Calculated properties

monolayer H-WTe2 on a polar monolayer of α-In2Se3, 2×2 on √3×√3 cells, rotated by 30°, the polar layer strained to fit, the polar layer's dipole away from H-WTe2, which lies on its sixfold side by optB86b-vdW (remark: not checked against measurements; rough, as the gap is nearly or fully closed) → vacuum-aligned VBM (upper-side vacuum) -4.870 eV, E_CBM − E_vac (top side) -5.029 eV